At the r2SCAN ΔSCF on HSE06 geometries level, a Si atom (bonded to 4 O at 1.58 to 1.73 Å; 2.6 Å from the defect's centre; 0.7 Å into the amorphous SiO2 from the interface) at an O vacancy (charge +2; 1.9 Å into the amorphous SiO2 from the interface) in a stack of monoclinic HfO<sub>2</sub>(001) film on an amorphous SiO<sub>2</sub> substrate (remark: atoms' shifts narrowly missed their lab check; one small model of the interface; includes a wider rearrangement of the stack; the frozen core made Si's shifts 12% too large in test molecules; not converged with the cell's size) shows a ΔE<sub>B</sub>(Si 2p) relative to the same atom in the defect-free system of 0.66 eV.
At the r2SCAN ΔSCF on HSE06 geometries level, a Si atom (bonded to 3 N at 1.80 to 2.12 Å; 3.4 Å from the defect's centre; 6.3 Å into the amorphous Si3N4 from the other interface) at an N vacancy (charge -2; spin moment 1 μB; 4.6 Å into the amorphous Si3N4 from the interface) in a stack of SiO<sub>2</sub>/Si<sub>3</sub>N<sub>4</sub> stack (remark: atoms' shifts narrowly missed their lab check; one small model of the interface; the mean of any spin-split line; atoms move off their sites; the frozen core made Si's shifts 12% too large in test molecules) shows a ΔE<sub>B</sub>(Si 2p) relative to the same atom in the defect-free system of -2.64 eV.
According to r2SCAN ΔSCF, a complex of a substitutional Sr impurity at the Hf site and a substitutional Si impurity at the Hf site in monoclinic HfO<sub>2</sub> (charge -2, atom: Si with 4 O at 1.62 to 1.71 Å, part of the defect) (remark: such values missed their lab check; the frozen core may make Si's shifts 10 to 20% too large) has a ΔE<sub>B</sub>(Si 2p) relative to Si_Hf (q = 0) of -0.67 eV, a Si 2p initial-state CLS vs. Si_Hf (q = 0) of -0.73 eV and a final-state component of the Si 2p CLS (vs. Si_Hf with q = 0) of 0.06 eV.
At the r2SCAN ΔSCF on HSE06 geometries level, a Si atom (bonded to 1 O at 1.67 Å, 1 Si at 2.38 Å and 1 Ge at 2.43 Å; 1.4 Å from the defect's centre; 0.6 Å into the Si0.5Ge0.5 from the interface) at an O vacancy (charge 0; 0.2 Å into the Si0.5Ge0.5 from the interface) in a stack of SiO<sub>2</sub>/Si<sub>0.5</sub>Ge<sub>0.5</sub>(001) stack with the Si<sub>0.5</sub>Ge<sub>0.5</sub> coherently strained to silicon (remark: atoms' shifts narrowly missed their lab check; one small model of the interface; the alloy is an ordered stand-in; the frozen core made Si's shifts 12% too large in test molecules) shows an E<sub>B</sub>(Si 2p) − ⟨E<sub>B</sub>⟩(Si 2p inside defect-free Si<sub>0.5</sub>Ge<sub>0.5</sub>) of 1.32 eV.
According to HSE06 ΔSCF, a Si atom (bonded to 1 P at 2.33 Å, 2 Si at 2.37 to 2.39 Å and 1 Ge at 2.41 Å; bonded to the added P; 4.5 Å into the Si0.75Ge0.25 from the Si0.75Ge0.25/SiO2 interface at the channel's upper face) at P on Si's site with added H (charge 0; 1.9 Å into the Si0.75Ge0.25 from the Si0.75Ge0.25/SiO2 interface at the channel's upper face) in a stack of HfO2/SiO2 on Si0.75Ge0.25(001) strained to Si (remark: atoms' shifts narrowly missed their lab check; one small model of the interface; the alloy is an ordered stand-in; the frozen core made Si's shifts 12% too large in test molecules) has an E<sub>B</sub>(Si 2p) − ⟨E<sub>B</sub>⟩(Si 2p inside defect-free Si<sub>0.75</sub>Ge<sub>0.25</sub>) of 0.70 eV.
At the r2SCAN ΔSCF level, a complex of a substitutional Si impurity at the Ga site and a substitutional Mg impurity at the Ga site in β-Ga<sub>2</sub>O<sub>3</sub> in #12 (charge 0, on the Ga site with 6 O at 1.94 to 2.07 Å and the Ga site with 4 O at 1.84 to 1.87 Å, atom: Si with 4 O at 1.63 to 1.67 Å, part of the defect) (remark: such values missed their lab check; the frozen core may make Si's shifts 10 to 20% too large) shows a ΔE<sub>B</sub>(Si 2p) relative to Si_Ga (q = +1) of -0.39 eV, a Si 2p initial-state CLS vs. Si_Ga (q = +1) of -0.42 eV and a final-state component of the Si 2p CLS (vs. Si_Ga with q = +1) of 0.03 eV.
At the HSE06 ΔSCF level, a Si atom (bonded to 3 O at 1.62 to 1.67 Å and 1 Si at 2.42 Å; 1.3 Å from the defect's centre; 1.1 Å into the amorphous SiO2 from the SiO2/Hf0.5Zr0.5O2 interface nearest the channel's lower face) at an O vacancy (charge 0; 2.3 Å into the amorphous SiO2 from the SiO2/Hf0.5Zr0.5O2 interface nearest the channel's lower face) in a stack of Hf<sub>0.5</sub>Zr<sub>0.5</sub>O<sub>2</sub>/SiO<sub>2</sub> on a (001)-oriented silicon substrate (remark: atoms' shifts narrowly missed their lab check; one small model of the interface; includes a wider rearrangement of the stack; the frozen core made Si's shifts 12% too large in test molecules; includes this model's interface dipole) shows a ΔBE(Si 2p) vs. the interior mean of defect-free Si of 2.79 eV.
According to PBEsol ΔSCF on r2SCAN geometries, a complex of Si on the C site and a substitutional N impurity at the C site in 4H-CSi (4H polytype, charge +1, on the C site with 4 Si at 1.89 Å and the C site with 4 Si at 1.88 to 1.90 Å, atom: Si with 4 Si at 2.14 to 2.16 Å, part of the defect) (remark: such values missed their lab check; the frozen core may make Si's shifts 10 to 20% too large) has a Si 2p binding energy minus its site-averaged value in the defect-free lattice of -2.39 eV.
At the PBEsol ΔSCF on HSE06 geometries level, a Si atom (bonded to 3 O at 1.62 to 1.64 Å and 1 Si at 2.52 Å; 1.4 Å from the defect's centre; 3.1 Å into the amorphous SiO2 from the interface) at an O vacancy (charge 0; 2.2 Å into the amorphous SiO2 from the interface) in a stack of SiO<sub>2</sub> on (11-20)-oriented SiC (4H polytype) (remark: atoms' shifts narrowly missed their lab check; one small model of the interface; the frozen core made Si's shifts 12% too large in test molecules) shows a ΔE<sub>B</sub>(Si 2p) relative to the same atom in the defect-free system of -0.60 eV, a Si 2p initial-state shift referenced to the same atom without the defect of 0.10 eV and a core-hole screening contribution to the Si 2p shift with respect to the same atom in the absence of the defect of -0.70 eV.
According to r2SCAN ΔSCF, a Si atom (bonded to 3 O at 1.64 to 1.70 Å and 1 N at 1.74 Å; bonded to the added N; 3.0 Å into the amorphous SiO2 from the electrode's outer plane) at N on O's site (1.5 Å outside the electrode's outer plane) in a stack of amorphous SiO2 between Mo(110) electrodes with 1.8 more O per nm² (remark: atoms' shifts narrowly missed their lab check; one small model of the interface; the stack has a lower, rebuilt form; the shift's zero is unsure by a few tenths of an eV; the frozen core made Si's shifts 12% too large in test molecules) has a Si 2p core-level shift (CLS) referenced to the average binding energy 3 to 5.5 Å from the metal in amorphous SiO<sub>2</sub> with the defect absent of -1.12 eV.
According to HSE06 ΔSCF, a Si atom (bonded to 3 O at 1.59 to 1.78 Å and 1 Si at 2.32 Å; 1.7 Å from the defect's centre; 0.9 Å into the amorphous Si4O5N2 from the interface) at an N vacancy (charge +1; 1.9 Å into the amorphous Si4O5N2 from the interface) in a stack of Si4O5N2 on Si(001) (remark: atoms' shifts narrowly missed their lab check; one small model of the interface; atoms move off their sites; the frozen core made Si's shifts 12% too large in test molecules) has a ΔE<sub>B</sub>(Si 2p) relative to the same atom in the defect-free system of 1.44 eV.
According to r2SCAN ΔSCF on HSE06 geometries, a Si atom (bonded to 1 H at 1.47 Å and 3 Si at 2.32 to 2.33 Å; bonded to the added H; 2.1 Å into the Si from the interface) at a Si vacancy with added 4 H (charge 0; 3.4 Å into the Si from the interface) in a stack of SiO<sub>2</sub>/Si(001) stack (structure 3) (remark: atoms' shifts narrowly missed their lab check; one small model of the interface; the frozen core made Si's shifts 12% too large in test molecules) has a ΔE<sub>B</sub>(Si 2p) relative to the same atom in the defect-free system of -0.03 eV.
At the HSE06 ΔSCF level, a Si atom (bonded to 4 Si at 2.35 to 2.62 Å; 2.1 Å from the defect's centre; 0.7 Å into the Si from the interface) at a Si vacancy (charge -2; 2.0 Å into the Si from the interface) in a stack of pseudomorphic Si<sub>0.5</sub>Ge<sub>0.5</sub>/Si(001) (remark: atoms' shifts narrowly missed their lab check; one small model of the interface; the frozen core made Si's shifts 12% too large in test molecules; includes this model's interface dipole) shows an E<sub>B</sub>(Si 2p) − ⟨E<sub>B</sub>⟩(Si 2p inside defect-free Si<sub>0.5</sub>Ge<sub>0.5</sub>) of -0.84 eV.
According to HSE06 ΔSCF, a Si atom (bonded to 1 H at 1.60 Å, 2 O at 1.67 to 1.75 Å and 2 Si at 2.32 to 2.38 Å; bonded to the added H; 0.5 Å into the Si from the Si/SiO2 interface at the channel's upper face) at interstitial H (charge -1; 0.9 Å into the Si from the Si/SiO2 interface at the channel's upper face) in a stack of HfO<sub>2</sub>/SiO<sub>2</sub> on a (001)-oriented silicon substrate (remark: atoms' shifts narrowly missed their lab check; one small model of the interface; the frozen core made Si's shifts 12% too large in test molecules) has a ΔBE(Si 2p) vs. the interior mean of defect-free Si of 0.61 eV.
According to PBEsol ΔSCF on HSE06 geometries, a Si atom (bonded to 1 F at 1.60 Å, 1 O at 1.62 Å, 1 Si at 2.32 Å and 1 Ge at 2.37 Å; bonded to the added F; 0.5 Å into the Si0.5Ge0.5 from the Si0.5Ge0.5/SiO2 interface at the channel's lower face) at a Si dangling bond (backed by one Ge, one O and one Si) with added F (charge 0; 0.2 Å into the amorphous SiO2 from the Si0.5Ge0.5/SiO2 interface at the channel's lower face) in a stack of HfO<sub>2</sub>/SiO<sub>2</sub> on (001) Si<sub>0.5</sub>Ge<sub>0.5</sub> coherently strained to silicon (remark: atoms' shifts narrowly missed their lab check; one small model of the interface; the alloy is an ordered stand-in; the frozen core made Si's shifts 12% too large in test molecules) has an E<sub>B</sub>(Si 2p) − ⟨E<sub>B</sub>⟩(Si 2p inside defect-free Si<sub>0.5</sub>Ge<sub>0.5</sub>) of 1.64 eV, an initial-state term of the Si 2p XPS chemical shift, measured from the mean peak position within the Si<sub>0.5</sub>Ge<sub>0.5</sub> layer of the defect-free model of 0.86 eV and a core-hole relaxation part of the Si 2p chemical shift with respect to the mean line inside the defect-free Si<sub>0.5</sub>Ge<sub>0.5</sub> of 0.78 eV.
At the r2SCAN ΔSCF level, a complex of a substitutional Si impurity at the Al site and a substitutional N impurity at the O site in α-Al<sub>2</sub>O<sub>3</sub> in #167 (charge -2, atom: Si with 1 N at 1.69 Å and 2 O at 1.76 Å, part of the defect) (remark: such values missed their lab check; the frozen core may make Si's shifts 10 to 20% too large) shows a ΔE<sub>B</sub>(Si 2p) relative to Si_Al (q = +1) of -4.89 eV, a Si 2p initial-state CLS vs. Si_Al (q = +1) of -4.68 eV and a final-state component of the Si 2p CLS (vs. Si_Al with q = +1) of -0.21 eV.